Calculations on the dissociative (e, 2e) ionization of an isolated (GaI3)2 cluster into GaI3⁺ and GaI3 with r2SCAN-D4//ωB97X-D3(BJ) (remark: not checked against measurements) yield a thermochemical threshold energy at 0 K of 9.89 eV.
Calculations on the gas-phase electron-impact dissociative ionization LaH + e⁻ → La⁺ + H + 2e⁻ with CCSD(T)//ωB97X-D3(BJ) (remark: not checked against measurements; an atom's spin-orbit lowering may be too small) yield a thermochemical threshold energy at 0 K of 8.29 eV.
With PBE0-D3(BJ)//ωB97X-D3(BJ), we obtain for the gas-phase dissociative ionization e⁻ + SnCl4(PMe3) → SnCl3(PMe3) + Cl⁺ + 2 e⁻ (remark: not checked against measurements) a thermochemical threshold energy at 0 K of 16.27 eV.
With ωB97M-V//ωB97X-D3(BJ), we obtain for the gas-phase dissociative ionization e⁻ + Zr(MeCp)(OMe) → Zr(OMe)⁺ + MeCp + 2 e⁻ (remark: not checked against measurements) a thermochemical threshold energy at 0 K of 10.35 eV.
With ωB97M-V//ωB97X-D3(BJ), we obtain for the gas-phase ion-pair formation e⁻ + HfCp(OMe)3 → HfCp(OMe)2⁺ + OCH3⁻ + e⁻ (remark: not checked against measurements) a thermochemical threshold energy at 0 K of 8.98 eV.
Calculations on the gas-phase dissociative ionization e⁻ + Si(NMe2)(OEt) → Si(NMe2) + OEt⁺ (rearranged) + 2 e⁻ with CCSD(T)//ωB97X-D3(BJ) (remark: not checked against measurements) yield a thermochemical threshold energy at 0 K of 10.93 eV.
Calculations on the gas-phase dissociative electron attachment e⁻ + HfCp2(OMe) → HfCp(OMe)⁻ + Cp with ωB97M-V//ωB97X-D3(BJ) (remark: not checked against measurements) yield a thermochemical threshold energy at 0 K of 4.12 eV.
With B2GP-PLYP-D3(BJ)//ωB97X-D3(BJ), we obtain for the gas-phase dissociative ionization e⁻ + ScCl3(NCMe) → ScCl2(NCMe)⁺ + Cl + 2 e⁻ (NCMe: acetonitrile) (remark: not checked against measurements) a thermochemical threshold energy at 0 K of 11.08 eV.
With ωB97M-V//ωB97X-D3(BJ), we obtain for electron-impact ion-pair formation from gas-phase SiCl3(NiPr2) giving SiCl2(NiPr2)⁺ and Cl⁻ (remark: not checked against measurements) a thermochemical threshold energy at 0 K of 7.55 eV.
Calculations on the gas-phase ion-pair formation e⁻ + In(O2CH) → In⁺ + O2CH⁻ + e⁻ with r2SCAN-D4//ωB97X-D3(BJ) (remark: not checked against measurements) yield a thermochemical threshold energy at 0 K of 6.95 eV.
Calculations on the gas-phase dissociative ionization e⁻ + Hdmap → (CH3)2NCH2C(CH3)OH + H⁺ + 2 e⁻ (parent molecule: 1-dimethylamino-2-propanol) with CCSD(T)//ωB97X-D3(BJ) yield a thermochemical threshold energy at 0 K of 17.52 eV.
Calculations on the gas-phase dissociative electron attachment e⁻ + SiF3(NiPr2) → SiF3⁻ + NiPr2 with B2GP-PLYP-D3(BJ)//ωB97X-D3(BJ) (remark: not checked against measurements) yield a thermochemical threshold energy at 0 K of 2.18 eV.